Benchmark for Pb2Bi2Se5 (P-3m1)

### Lattice constant a
| source | value | notes |
|---|---|---|
| r2SCAN+rVV10 | 4.227 Å | calculated |
| rev-vdW-DF2 | 4.247 Å | calculated |
| experiment | 4.22 Å | Pb2Bi2Se5 type |

### Lattice constant c
| source | value | notes |
|---|---|---|
| rev-vdW-DF2 | 16.76 Å | calculated |
| r2SCAN+rVV10 | 16.88 Å | calculated |
| experiment | 16.42 Å | Pb2Bi2Se5 type |